First-principles data

(101) face of alpha-cristobalite SiO2 carrying 4.9 hydroxyls per square nanometre as single silanols, Cl atom (bonded to Mo; one of 4 alike) of intact adsorbed MoOCl4, 0.61 nm⁻² coverage
functional: HSE06 ΔSCF on r2SCAN+rVV10 geometries
remark: not checked against measurements
Cl 2p3/2 binding energy shift relative to Cl bonded to Mo in gas-phase MoOCl4: -1.06 eV

(2×2)-O_hcp/Ru(0001) at θ_O = 0.25, Cl atom (in Cl4Mo; bonded to Mo) of reacted MoCl5 (split into Cl4Mo (on Ru) and Cl (on Ru)), 0.99 nm⁻² coverage
functional: PBEsol ΔSCF on r2SCAN+rVV10 geometries
remark: not checked against measurements; other products may be lower
Cl 2p3/2 XPS chemical shift referenced to Cl bonded to H in the free HCl molecule after addition of the adsorbate-free surface's work function: -4.59 eV

bare, unpassivated (0001) surface of the α polymorph of Al2O3, Cl atom (in Cl3Hf; bonded to Hf) of the adsorbed product of the step HfCl4 → HfCl3* + Cl*, 0.73 nm⁻² coverage
functional: HSE06 ΔSCF on r2SCAN+rVV10 geometries
remark: not checked against measurements; the product may have lower forms
Cl 2p3/2 binding energy shift relative to Cl bonded to Hf in gas-phase HfCl4: -2.73 eV